Calculated properties

a mean-field microkinetic model on optB88-vdW//rev-vdW-DF2 (worse than guessing on published processes) run on thermal ALD of NiAl on Al/Ni-terminated NiAl(110) from Ni(EtCp)2, then Al(N(CH3)2)3, then H2, doses: 10 Pa for 2 s then 100 Pa for 10 s then 100 Pa for 10 s, with 5 s purges (remark: this model missed its lab check; growth from the precursor alone may be false; the model has no sink for the precursor's carbon, so any that stays limits growth; no growth of NiAl, with solid AlN favoured; that may be false, as this functional puts deposition too far uphill; not yet steady) finished: net Al loading per cycle at T = 200 °C = 0.15 atoms/nm², net Ni loading per cycle at T = 200 °C = 0.021 atoms/nm²
HSE06 on r²SCAN geometries run on amorphous oxide with a metal composition of In:Ga:Zn = 5:1:6, O atom (neighbours Zn at 1.98 Å (which has 4 O), In at 2.07 Å (4 O), Zn at 2.09 Å (4 O), Zn at 2.13 Å (4 O); 2.54 Å from the defect) at an O vacancy (charge +2; the missing O was bonded to 2 In and 2 Zn; nearest metals In at 2.5 Å, Zn at 2.6 Å, Zn at 2.6 Å, Zn at 2.6 Å and In at 2.7 Å) (remark: such values missed their lab check; a learned potential made the glass) finished: ¹⁷O quadrupole coupling constant (C_Q) = -3.76 MHz, quadrupolar asymmetry = 0.48
rev-vdW-DF2 run on surface reaction RuF5* + AlCl2* ⟶ RuF4* + AlCl2F* on the Al-terminated RuAl(100) slab (remark: this method missed its lab check) finished: activation energy Ea (reference: reactants adsorbed separately) = 0.63 eV
ωB97M-V/C-PCM//B3LYP-D4 run on aqueous-phase reaction of Mo(O)2(OH)(OMo(O)2(OH)) with H2O to give two molecules of Mo(O)2(OH)2, un-ionized molecules at 1 M in pure water, without explicit solvation (remark: checked against only a few measurements) finished: ΔG of reaction (25 °C) = -2.0 kJ/mol
B3LYP-D4/C-PCM with no outer waters run on aqueous [Hf(O2)(OH)3(H2O)2]⁻ ion, distorted pentagonal bipyramidal, singlet, ligand bound by 2 O; ligand, in any protonation state: peroxide finished: largest harmonic wavenumber = 3846 cm-1
PBE0-D3(BJ)/SMD//B3LYP-D4 with no outer waters run on aqueous conversion of [TiO(C2H4NO2)(OH)3(H2O)]²⁻ (distorted octahedral, singlet, ligand bound by 1 amine N) to [TiO(C2H4NO2)(OH)3]²⁻ (trigonal bipyramidal, singlet, ligand bound by 1 amine N), balanced by liquid water; ligand, in any protonation state: glycinate (remark: not checked against measurements) finished: ΔG⦵ at 25 °C = -15.4 kJ/mol
ωB97M-V//ωB97X-D3(BJ) run on SbHCl⁻(g) → SbCl(g) + H⁻(g) (remark: not checked against measurements) finished: dissociation energy at 0 K = 3.40 eV
r²SCAN ΔSCF on r²SCAN+rVV10 geometries run on bare (110)-oriented molybdenum surface, N atom (bonded to 2 C, and to Mo of the surface) of intact adsorbed 1,2,4-triazole, adsorbate coverage of 0.89 per nm² (remark: its lab check passed, but had no case like this) finished: Fermi-referenced N 1s XPS binding energy calibrated to a single measured peak = 398.20 eV